- fergusonite LuNbO4 (C2/c): r²SCAN rigidity modulus 65 GPa, elastic modulus 172 GPa